Calculated properties

crystal, theory, result
P4/nmm ZrSiSe(001) on I4/mcm Hf2Si(101), r²SCAN+rVV10, work of separation W_sep 1.47 J/m2; minimum distance across the interface d_min 2.59 Å; Φ(ZrSiSe) − Φ(Hf₂Si) 1.50 eV
film of hexagonal BaNiO₃(10-10) on rhombohedral RbSmS₂(10-14), r²SCAN+rVV10, work of separation W_sep 0.45 J/m2; minimum distance across the interface d_min 2.48 Å; dipole potential step across the interface -1.06 eV